Simulation summary

[r²SCAN] Sc6Rh7Ga16 in Fm-3m: shear modulus = 45 GPa, Young's modulus of elasticity = 121 GPa
[r²SCAN] Al2TeS2 in I41md: average volume per atom = 26 Å³/atom
[r²SCAN] MgF2 (magnesium difluoride) in Pbca: bulk modulus K = 97 GPa [observed: MgF2 (P42/mnm): bulk modulus = 99.1 GPa]
[r²SCAN+rVV10] Hg3BeTe4 in P-43m: particle elongation (Gibbs–Wulff construction) = 1, flatness of the Wulff construction = 1, Wulff area ratio A_{hkl}/A_total for the dominant form = 56 %, Wulff-averaged surface energy = 0.283 J/m2, formation energy of a 5 nm nanoparticle = -0.140 eV per atom, sphericity (Wulff construction) = 0.93
[r²SCAN] Ta4C3 in R3m: formation energy per atom = -0.6 eV per atom
[r²SCAN] Ca3Al2P4 in C2/c: hydrogenic donor binding energy = 66.8 meV, aB* of a hydrogen-like donor = 6.7 Å, effective static dielectric constant seen by a point charge = 16.3
[r²SCAN+rVV10] Zr3O in R32: formation energy per atom = -1.6 eV per atom
[r²SCAN+rVV10] Ca2MgCu2 in P4/mbm: formation energy per atom = -0.1 eV per atom
[r²SCAN+rVV10] FeRhSb6 in C2/m: bulk modulus K = 89 GPa
[r²SCAN] Zn4In2O7 in P63/mmc: shear modulus = 48 GPa, Young's modulus of elasticity = 130 GPa
[r²SCAN+U+rVV10] In2V2O7 in C2/m: average volume per atom = 13 Å³/atom
[HSE06] Sr3CoON2 in P4/mmm: calculated Eg (direct) = 2.39 eV, calculated SOC-corrected band gap = 2.16 eV